Computed values

CH2CCHCCH* → CH2CCHC* + CH* step on the ScSi(010) slab with Sc and Si in its terminating layer (bulk axis order c < a < b) by optB88-vdW//rev-vdW-DF2 (remark: not checked against measurements) → reaction energy (each species adsorbed separately) 0.40 eV
bare β-Si3N4(0001), Cl atom (bonded to N of the surface) of reacted ClF3 (split into Cl (on N) and 3 × F (on Si)), coverage 0.67 per nm² by r2SCAN+rVV10 (remark: the surface is metastable, as it has a lower form; other products may be lower) → bond length Cl-N (to the surface) 1.74 Å, height above the adsorbate-free surface's top heavy atom 0.9 Å
SiH2I2* dissociation to SiHI2* + H* on the (112) face of Si-terminated tetragonal MoSi2 carrying 4.0 N(CH3)2 per nm², slab cell with a surface area of 1.24 nm² by rev-vdW-DF2 (remark: this method missed its lab check on clean surfaces' barriers; it binds differently on the clean surface) → energy of the transition state less that on the clean surface, both relative to the gas 0.93 eV
Cl transfer to the surface (Ta(CH3)3Cl2* → Ta(CH3)3Cl* + Cl*) on the Si-terminated TaSi2(10-12) slab with a preadsorbed H layer of 13.8 atoms nm⁻², slab cell with a surface area of 1.53 nm² by harmonic transition-state theory on RPBE//rev-vdW-DF2 (remark: the surface itself rearranges; may be too fast, as any rise to the separated fragments isn't counted) → log10 of the reaction probability per collision from the gas (300 °C, if the layer doesn't block it) -20.3
diamond-cubic germanium, Pt substitutional, lowest-energy configuration for each charge state by hybrid DFT (HSE06) (remark: the spin is unsure) → relaxation volume (charge -1, Fermi level at the valence band top) -0.5 Å³, relaxation volume (charge -1, Fermi level at the conduction band bottom) -8.6 Å³, slope of the formation energy with tensile biaxial strain in the (001) plane (charge -1, Fermi level at the valence band top, minimum over orientations) -104 meV/%, slope of the formation energy with tensile biaxial strain in the (001) plane (charge -1, Fermi level at the valence band top, maximum over orientations) 56 meV/%, slope of the formation energy with tensile strain under uniaxial stress along [110] (charge -1, Fermi level at the valence band top, minimum over orientations) -95 meV/%, slope of the formation energy with tensile strain under uniaxial stress along [110] (charge -1, Fermi level at the valence band top, maximum over orientations) 28 meV/%
Al(iPr-amd)I2 adsorbate on the Al-terminated (10-11) surface of Ni2Al3, iPr-amd: N,N'-diisopropylacetamidinate by optB88-vdW//rev-vdW-DF2 (remark: the same calculation in rev-vdW-DF2 missed its lab check on binding energies; some starts fell apart, so it may be short-lived) → harmonic free energy of adsorption at 10 Pa (200 °C) -0.70 eV, harmonic free energy of adsorption at 10 Pa (300 °C) -0.35 eV, harmonic free energy of adsorption at 10 Pa (400 °C) -0.02 eV
Y,Gd-codoped t-HfO2 (P42/nmc) with 6.25% Y and 6.25% Gd on the cation sublattice and 3.12% of O sites vacant for charge compensation, stress-free, Hf28Y2Gd2O62 SQS supercell, one configuration by r2SCAN+rVV10 (remark: the tetragonal cell is distorted, and is tetragonal only on average) → mean bond length of Y 2.308 Å, mean bond length of Gd 2.381 Å
interstitial H near the GeO2/Ge(111) interface, within amorphous GeO2, 1.5 Å off interface 1, attached to 1 O in charge state q = +1, to 1 O in charge state q = -1 by TASK (remark: one site in one model; shallow levels aren't counted; the H stays a proton, with its electrons on the stack's own atoms) → stable charge with the Fermi level at the VBM of Ge 1 e, stable charge with the Fermi level at the CBM of Ge -1 e
4H-silicon carbide in No. 186, complex of vanadium replacing Si and C on the Si site, 4H polytype, charge -1, spin 1, on the quasi-cubic site of Si and the quasi-cubic site of Si, about C1 symmetry, nucleus: Si with 4 C at 1.85 to 1.91 Å, 3.17 Å from the atom with the most spin by hybrid DFT (HSE06) (remark: the isotropic part lacks core polarization) → principal ²⁹Si hyperfine value (smallest in size) -13.3 MHz, principal ²⁹Si hyperfine value (middle in size) -13.5 MHz, principal ²⁹Si hyperfine value (largest in size) -15.8 MHz
the aqueous cleavage of the Sc-O bond of ScCl2(H2O)-OSc(OH)2(H2O) (a cluster model of Sc2O3) by HCl, 3 further explicit waters, etchant at 1 mol/L, its parts already together, an alternative to the lowest path found, a path on which the metal first binds the new group by r2SCAN-D4/SMD//B3LYP-D4 (remark: this method missed its lab check; the metal has fewer neighbors than in many solids, so may react far more easily than its film; the metal may hold too few waters; ωB97M-V's barriers on metals are below measured ones; forms with a further bridge, which can be much lower, were left out) → Gibbs energy barrier at 25 °C (largest rise from the reactants or any minimum reached first) 51.5 kJ/mol
reactant complex of the gas-phase ligand exchange Sb(N(CH3)2)3 + Zn(C2H5)2 → Sb(N(CH3)2)2(C2H5) + Zn(N(CH3)2)(C2H5), singlet state by PBE0-D3(BJ)//ωB97X-D3(BJ) (remark: not checked against measurements) → enthalpy at 298 K relative to the separated reactants -48.2 kJ/mol
the gas-phase protolysis Ta(CH3)2(OH)Cl2 + H2O → Ta(CH3)(OH)2Cl2 + CH4 by ωB97M-V//ωB97X-D3(BJ) → Eckart tunneling factor at the highest transition state (100 °C) 3.2, Eckart tunneling factor at the highest transition state (200 °C) 2, Eckart tunneling factor at the highest transition state (300 °C) 1.6, Eckart tunneling factor at the highest transition state (400 °C) 1.4
a bilayer of GaSe-type GaInSe2 (Se-In-Ga-Se from the bottom) on ZrSe2 in AbC AbbA stacking, sites lettered from the bottom, anions in capitals, strained to a common lattice by optB86b-vdW (remark: not checked against measurements) → electrostatic potential step (vacuum above minus below) 312.1 mV, interlayer shear mode of rigid layers 14.9 cm-1, interlayer breathing mode of rigid layers 28.1 cm-1
NbI5 adsorbate on Si-terminated NbSi2(10-12) bearing 7.8 Cl atoms nm⁻², slab cell with a surface area of 1.53 nm² by rev-vdW-DF2 (remark: the surface itself rearranges; the layer rearranges into a lower form than its reference; an adsorbed state may be short-lived; it may split as it lands; the layer has a lower arrangement that the search missed) → net Bader charge on the adsorbate 0.06 e, work function change on adsorption -0.29 eV, highest harmonic wavenumber of the adsorbate 258 cm-1
single Hf atom on freestanding 1T-HfSe2 monolayer with two Se vacancies at nearest sites on opposite faces by r2SCAN+rVV10 (remark: this method missed its lab check; the empty opening is metastable) → binding energy (at its deepest site, against the free atom, positive if bound) 5.21 eV, energy relative to the free atom (at the transition state for passing through) -4.04 eV, energy relative to bulk Hf (at its deepest site) 1.47 eV, energy relative to bulk Hf (at the transition state for passing through) 2.65 eV, energy relative to an adatom on the pristine sheet (at its deepest site) -0.71 eV, energy relative to an adatom on the pristine sheet (at the transition state for passing through) 0.47 eV
polar orthorhombic (Pca21) ZrO2, (101) film at -1% biaxial strain, uniform polarization reversal through the tetragonal structure by DFT-LDA (remark: the same calculation in r2SCAN+rVV10 missed its lab check; real films switch at far lower fields) → intrinsic coercive field from the path's steepest slope (forward) 11.3 MV/cm, intrinsic coercive field from the path's steepest slope (backward) 11.3 MV/cm